Calculated properties

compound; case; method; remark; result
CH2N(CH)CHC adsorbed on Ni-terminated δ-Ni2Si(100) (axes b < a < c); -; rev-vdW-DF2; this method missed its lab check; formation energy (gas-phase references: CH4, NH3, H2) 6.33 eV
nitrogen substituting for oxygen in amorphous InGaZnO4 with a low density of 5.24 g/cm³; on the site of the oxygen atom that had bonds of 1.82, 1.90 and 2.11 Å to Ga, Zn and In, EF at the bottom of the conduction band, with respect to ½N2 and ½O2; DD-PBE0; "a learned potential made the glass; not checked against measurements, and a related check on crystals missed; one site in one model"; E^f (q = +1) 6.82 eV
an O vacancy near the interface of amorphous Al2O3 on amorphous InGa3Zn2O8; 1.1 Å into the amorphous InGa3Zn2O8 from interface 1, at a site bonded to 2 Ga + 1 In, Fermi level at the VBM of amorphous InGa3Zn2O8, against O2 molecules; HISS; "one site in one model; a lower structure may be missing; not checked against measurements"; defect formation energy E_f for q = +2 -4.03 eV
Ta(HN(CH3)2)(N(CH3)2)4(NH) adsorbed on N-terminated ε-TaN(10-11); -; RPBE//rev-vdW-DF2; the same calculation in rev-vdW-DF2 missed its lab check; formation energy referenced to solid Ta and gas-phase CH4, NH3 and H2 11.48 eV
interstitial H in amorphous In-Ga-Zn oxide (In:Ga:Zn = 1:2:1); mean over 3 sites with 1 In + 1 Ga + 1 Zn around the hydroxyl's O, Fermi level at the conduction band minimum, against ½H2; HSE06 hybrid DFT; "a learned potential made the glass; not checked against measurements"; E^f (q = +1) -0.20 eV
CH2CCHC adsorbate on PtSi(011) with Si termination, indexed with axes b < a < c; -; RPBE//rev-vdW-DF2; the same calculation in rev-vdW-DF2 missed its lab check; formation energy relative to CH4(g) and H2(g) 6.58 eV
COOH adsorbed on Rh(111) precovered with 6.0 Cl per nm²; 1.01 nm² cell; rev-vdW-DF2; this method missed its lab check on clean surfaces; "formation energy (gas-phase references: H2O, CH4, H2) 1.32 eV; adsorption energy difference from the bare surface (positive if weaker) 0.16 eV"
Cu(cod) adsorbed on Cu(111); cod: 1,5-cyclooctadiene; r²SCAN+rVV10//rev-vdW-DF2; the same calculation in rev-vdW-DF2 missed its lab check; formation energy E_f with respect to solid copper and gaseous CH4 and H2 8.24 eV
O-site N in amorphous In-Zn mixed oxide ([In]:[Zn] = 5:1); O site with d(O–Zn) = 1.90 Å and d(O–In) = 2.09, 2.22 Å in the defect-free cell, εF at CBM, μ = ½E(N2) and ½E(O2); r2SCAN meta-GGA; "a learned potential made the glass; not checked against measurements, and a related check on crystals missed; one site in one model; in a larger cell the conduction band may take its electrons"; E^f (q = +1) 4.16 eV
C adatom on Ru(0001) already carrying 5.9 N atoms/nm²; simulation cell of 1.02 nm² in the surface plane; rev-vdW-DF2; this method missed its lab check on clean surfaces; "formation energy relative to CH4(g) and H2(g) 2.16 eV; adsorption energy difference from the bare surface (positive if weaker) 1.06 eV"
SiCl3 adsorbed on Si-terminated Mo5Si3(110); -; optB88-vdW//rev-vdW-DF2; "the same calculation in rev-vdW-DF2 missed its lab check; some starts fell apart, so it may be short-lived"; formation energy (gas-phase references: HCl, SiH4, H2) -3.65 eV
N on O's site in amorphous In-Ga-Zn oxide (In:Ga:Zn = 2:1:2); at an O site originally bonded to Zn at 2.03 Å, Zn at 2.08 Å, In at 2.11 Å, In at 2.25 Å, Fermi level at the conduction band minimum, against ½N2 and ½O2; r2SCAN meta-GGA; "a learned potential made the glass; not checked against measurements, and a related check on crystals missed; a single hole may be bound too weakly; one site in one model"; E^f (q = 0) 4.58 eV
CH2CC* on Al/Rh-terminated RhAl(110); -; rev-vdW-DF2; this method missed its lab check; formation energy relative to CH4(g) and H2(g) 4.42 eV
Ir(CH2CHCH2)2 on CH3C-precovered Ir(111) (3.7 CH3C/nm²); simulation cell of 1.61 nm² in the surface plane; r²SCAN+rVV10//rev-vdW-DF2; the same calculation in rev-vdW-DF2 missed its lab check on clean surfaces; formation energy E_f with respect to solid iridium and gaseous CH4 and H2 5.78 eV
one H2O molecule incorporated in a-Ga2O3 (intact or as two OH groups); at a site beside a void where it rests at charge 0 as two hydroxyls, with O bonded to Ga at 1.89 Å, Ga at 1.92 Å, and O bonded to Ga at 1.93 Å, Ga at 2.14 Å, Fermi level at the conduction band minimum, against water vapour; HSE06 hybrid DFT; "a learned potential made the glass; not checked against measurements, and a related check on crystals missed; without dispersion; one site in one model"; E^f (q = 0) -1.45 eV
amorphous In2O3 with one O atom replaced by F; O site with original O–In bond lengths of 2.06, 2.13, 2.21 and 2.44 Å, EF at the CBM, referenced to ½F2 and ½O2; HSE06 hybrid DFT; "a learned potential made the glass; not checked against measurements; one site in one model"; E^f (q = +1) -1.27 eV
Ru vacancy in amorphous Ru46W28N26; mean across local environments, one per site; r2SCAN meta-GGA; "not checked against measurements; a learned potential made the glass; only 2 sites gave a value; sites were chosen for an easy hop of the host's atom"; ΔEf relative to bulk ruthenium 0.96 eV
O vacancy near the amorphous SiO2/amorphous InGaZnO4 interface (model 2); site with 1 In and 1 Si neighbors in amorphous SiO2, 1.8 Å away from interface 2, electron chemical potential at the a-InGaZnO4 VBM, with respect to O2 molecules; HISS; "one site in one model; not converged with the cell's size; not checked against measurements"; defect formation energy E_f for q = +2 -1.92 eV
Mo(NH2)(HF)F5 adsorbed on the Mo/N-terminated (001) surface of β-Mo2N; -; optB88-vdW//rev-vdW-DF2; "the same calculation in rev-vdW-DF2 missed its lab check; some starts fell apart, so it may be short-lived"; formation energy referenced to solid Mo and gas-phase HF, NH3 and H2 -6.37 eV
Co(0001) with adsorbed CH3CH(CH)NC(CH3)NCH(CH3)CH3; -; rev-vdW-DF2; this method missed its lab check; formation energy (gas-phase references: CH4, NH3, H2) 6.21 eV
CH3N(CH)CH* on Al/Ir-terminated IrAl(110); -; rev-vdW-DF2; this method missed its lab check; formation energy (gas-phase references: CH4, NH3, H2) 2.77 eV
an O vacancy in amorphous In-Ga-Zn oxide (In:Ga:Zn = 3:2:1); mean over sites, Fermi level at the conduction band minimum, against ½O2; HISS; "a learned potential made the glass; not checked against measurements"; E^f (q = +2) 4.09 eV
MoO(OH)Br2 adsorbed on Si-terminated hexagonal MoSi2(10-11); -; RPBE//rev-vdW-DF2; the same calculation in rev-vdW-DF2 missed its lab check; formation energy referenced to solid Mo and gas-phase HBr, H2O and H2 -2.21 eV
V_O in amorphous In-Ga-Zn-O (In:Ga:Zn = 5:1:3 at. ratio); mean over sites, Fermi level at the conduction band minimum, against ½O2; HSE06 hybrid DFT; "a learned potential made the glass; not checked against measurements; some of its traps are shallow in r2SCAN, and may ionise in a larger cell"; E^f (q = 0) 3.40 eV
a vacancy of Ta in amorphous Ta50C25N25; mean over sites; PBEsol on r²SCAN geometries; "not checked against measurements; a learned potential made the glass; sites were chosen for an easy hop of the host's atom"; ΔEf relative to bulk tantalum 3.18 eV
Co(CO) adsorbate on the Co/Si-terminated CoSi(100) slab with a pre-existing Si adlayer of 13.7 atoms nm⁻²; simulation cell of 1.17 nm² in the surface plane; optB88-vdW//rev-vdW-DF2; the same calculation in rev-vdW-DF2 missed its lab check on clean surfaces; "formation energy referenced to solid Co and gas-phase CH4, H2O and H2 0.66 eV; adsorption energy difference from the bare surface (positive if weaker) -0.95 eV"
Mo(111) with adsorbed CH2C(O)O; -; rev-vdW-DF2; this method missed its lab check; formation energy (gas-phase references: CH4, H2O, H2) 0.17 eV
N occupying the oxygen site in amorphous 1:1:2 In-Ga-Zn oxide; O position with first-shell Ga at 1.84, 1.88 Å and Zn at 1.97 Å in the undefected host, EF at the CB minimum, (1/2)N2 and (1/2)O2 as energy references; DD-PBE0; "a learned potential made the glass; not checked against measurements, and a related check on crystals missed; one site in one model"; E^f (q = -1) 3.36 eV
Ti(N(CH3)2)2 adsorbed on Si/Ti-terminated C54-TiSi2(131) (axes a < b < c); -; RPBE//rev-vdW-DF2; the same calculation in rev-vdW-DF2 missed its lab check; formation energy referenced to solid Ti and gas-phase CH4, NH3 and H2 2.15 eV
self-trapped holes (a peroxide at charge +2) in amorphous In-Ga-Zn oxide (In:Ga:Zn = 3:1:2); on atoms within a few Å of an O site at the top of the valence band, originally bonded to Ga at 1.97 Å, Zn at 1.97 Å, Zn at 2.01 Å, Zn at 2.03 Å, Fermi level at the conduction band minimum, against the perfect film; DD-PBE0; "a learned potential made the glass; not checked against measurements, and a related check on crystals missed; one site in one model"; E^f (q = +2) 3.39 eV
V_O defect in the interface region of SiO2 on Si(111); a-SiO2, 2.5 Å from interface 2, 2-Si-bonded site, EF at Si VBM, chemical potential from the O2 molecule; r2SCAN meta-GGA; "one site in one model; a lower state of another sort isn't counted; not checked against measurements"; defect formation energy E_f for q = +1 7.80 eV
interstitial F in amorphous In-Ga oxide (In:Ga = 3:1); at a site where it rests at charge -1 as a fluoride ion, with F bonded to Ga at 2.06 Å, In at 2.15 Å, Fermi level at the conduction band minimum, against ½F2; r2SCAN meta-GGA; "a learned potential made the glass; not checked against measurements; one site in one model"; E^f (q = -1) -2.58 eV